Simulation summary

DFT-PBEsol run on Zr3TiAs4 [P3m1], neutral As vacancy (site 2 of 4), 32-atom cell, from the pure elements finished: formation energy = 3.88 eV